* MgO in Fm-3m, vacancy of Mg next to a vacancy of O, charge 0, atom: Mg with 5 O at 1.96 to 2.06 Å, 2.3 Å from the defect: PBEsol ΔSCF on r2SCAN geometries (remark: such values missed their lab check, which had only other elements; the frozen core may make Mg's shifts 10 to 20% too large) core-level Mg 2p binding-energy shift (relative to the perfect crystal) 0.44 eV